## Sr8Pd5Au (I-4), Ba_{Sr} (next to 1 Au and 2 Pd), 1 in 16
r2SCAN+SOC results
remark: doubtful: it includes the strain energy of another functional's geometry
substitution energy: 0.02 eV

## ordered Sn0.5Si0.25Ge0.25O2 (I-4m2)
r2SCAN meta-GGA results
C44: 78.13 GPa
Poisson's ratio (Hill): 0.318
longitudinal wave speed cL in a polycrystal: 7.547 km/s
speed of sound (shear waves, polycrystal): 3.900 km/s
θD from the mean sound velocity: 583.9 K

## FePd8 (I4/mmm), (100) face, 8.2 Å film
HSE06 hybrid DFT results
E_vac − EF: 4.50 eV

## Cd3S2Te (P63mc), (10-10) surface, 7.4 Å film
HSE06 hybrid DFT results
theoretical smallest direct gap: 1.712 eV

## YScAuAg (F-43m), (110) face, 4.9 Å film
HISS results
E_vac − EF: 3.45 eV

## WMo2Se2Te4 (P-6m2), Bi_{Te} (site 2 of 2), 1 in 16
r2SCAN+rVV10 results
remark: doubtful: the moment doesn't fit the electron count, so bands are partly filled on this k-mesh
net spin magnetisation per cell: 0.750 Bohr magnetons
max. atomic spin moment ms: 0.127 Bohr magnetons

## KAuCl2 (C2/m), (100) surface, 12.2 Å film
DFT (PBEsol) results
surface formation energy: 0.07 J/m²

## ZrNb2Si2C5 (P3m1), B_{C} (next to 4 Nb), 1 in 20
DFT (PBEsol) results
density of states N(E) averaged over approximately EF ± 0.4 eV: 0.295 states/eV per atom